r²SCAN predicts that Fe5Ti4Sb4 [P-43m] has an energy of formation of -0.3 eV per atom.

r2SCAN, harmonic predicts that TlCu3S2 [P63/mmc] (element: Tl) has a lowest optical phonon at Γ (negative if imaginary) by r2SCAN of 21 cm⁻¹, a highest phonon at Γ without the LO shift by r2SCAN of 441 cm⁻¹, a lowest phonon among the waves that double the cell (negative if imaginary) by r2SCAN of 12 cm⁻¹, a most imaginary phonon (negative, or 0 if there is none) by r2SCAN of 0 cm⁻¹, a top of the phonon spectrum by r2SCAN of 441 cm⁻¹ and a mean phonon frequency by r2SCAN of 159 cm⁻¹.

GGA-PBE gives ThPd3 [Pm-3m] a net moment of 0.0 μB per atom.

r2SCAN+U+rVV10 predicts that Co3(BO3)2 [Pnnm] has a density of 4.70 g/cm³ and an energy above competing phases of 12 meV/atom.